Computed values

the aqueous cleavage of the Si-O bond of Si(OH)3-OSi(OH)2F (a cluster model of SiO2) by H3PO4 (3 further explicit waters, etchant at 1 mol/L, associative path) was studied in r2SCAN-D4/SMD//B3LYP-D4 (remark: this method missed its lab check; in ωB97M-V/SMD it lies below a neighboring minimum, so is no barrier from that side), where its Gibbs energy of the second transition state relative to the separated reactants (H transfer, 25 °C) equals 40.8 kJ/mol.

Within transition-state theory with Eckart tunneling on PW6B95-D3(BJ)//ωB97X-D3(BJ), the reaction of MoO₂Cl₂ with CH₃CH₂OH to form MoO₂(CH₃CH₂O)Cl and HCl in the gas phase (remark: the same calculation in ωB97M-V missed its lab check on rates) is found to have a log10 of the rate constant in cm³ molecule⁻¹ s⁻¹ (100 °C, high-pressure limit) of -18.9, a log10 of the rate constant in cm³ molecule⁻¹ s⁻¹ (200 °C, high-pressure limit) of -18.1, a log10 of the rate constant in cm³ molecule⁻¹ s⁻¹ (300 °C, high-pressure limit) of -17.5 and a log10 of the rate constant in cm³ molecule⁻¹ s⁻¹ (400 °C, high-pressure limit) of -17.1.

Al–O bond cleavage in Al(OH)F(H₂O)-OAl(OH)₂(H₂O) (a cluster model of Al₂O₃) by HF in aqueous solution (3 additional explicit H₂O, etchant at 1 mol L⁻¹, path starting with binding of the new group at the metal center) was studied in r2SCAN-D4/SMD//B3LYP-D4 (remark: this method missed its lab check; the change with temperature is unreliable; the metal has fewer neighbors than in many solids, so may react far more easily than its film; the metal may hold too few waters; ωB97M-V's barriers on metals are below measured ones; forms with a further bridge, which can be much lower, were left out), where its log10 of the Eyring rate per bond in s⁻¹ (80 °C, 1 mol/L of etchant) equals 5.9.

F on O's site next to a vacancy of Mg in MgO [Fm-3m] (charge +1, spin 1, about Cs symmetry, nucleus: O with 5 Mg at 2.04 to 2.08 Å, 3.04 Å from the atom with the most spin, mean of 2 alike) was studied in hybrid DFT (HSE06) (remark: HSE06, which gave the structure, may spread the hole too far), where its net p spin on the atom (in its PAW sphere) equals 0.100 electrons.

one Cd atom on free-standing graphene with a four-atom hole (one C and its three neighbours) whose 6 rim atoms each carry one H (where it lands) was studied in r2SCAN+rVV10, where its shortest Cd-H distance equals 3.29 Å.

Within HSE06 on r2SCAN geometries, heavily Cd-doped GaAlAs₂ (P-4m2) with 6.25% substitution on the Ga sublattice (6.8×10²⁰ cm⁻³) (chemically ordered alloy, periodic neutral impurities, r2SCAN lattice of the undoped host, spin-orbit coupling neglected) (remark: not checked against measurements) is found to have a shift of the valence band edge on doping (aligned at the host's cores) of 0.133 eV, a spectral weight kept by the valence band edge of 92 %, a share of the valence band edge on Cd of 3.2 %, a shift of the conduction band edge on doping (aligned at the host's cores) of 0.074 eV, a spectral weight kept by the conduction band edge of 88 % and a share of the conduction band edge on Cd of 0.4 %.

the reaction Ir(C2H4)2(acac)(g) + 7 O3(g) → Ir(s) + 9 CO(g) + 15/2 H2(g) + 7 O2(g) (acac: acetylacetonate) was studied in ωB97M-V with measured sublimation enthalpies (remark: this method missed its lab check), where its reaction enthalpy at 298 K equals -20.52 eV.

The complex formed by an Y substitutional on Ge and a vacant O site in α-quartz germanium oxide [P3₁21] (charge 0, spin 1/2, about C1 symmetry, nucleus: O with 2 Ge at 1.79 to 1.82 Å and 1 Y at 2.62 Å, part of the defect, 1.82 Å from the atom with the most spin) was studied in r2SCAN on HSE06 geometries (remark: this charge is never the stable one), where its quadrupole coupling eQVzz/h of ¹⁷O equals 6.68 MHz and its net spin on the atom (in its Voronoi cell) equals 0.127 electrons.